Simulation summary

Calculations on monoclinic Ni2AgCuSn4 [#10] with PBEsol yield an average distance between Ni and its 8 nearest neighbours of 2.602 Å.